DFT results

[r²SCAN shifted to the HSE06 gap] Sr(NO2)2·H2O (space group P21, No. 4): refractive index at long wavelengths = 1.59, electronic permittivity = 2.52, refractive index at 589 nm = 1.61, birefringence at long wavelengths = 0.074, birefringence at 589 nm = 0.078, Abbe number = 37; vs lab value: Sr(NO2)2(H2O) (phase not stated): refractive index 1.588 (at 589 nm)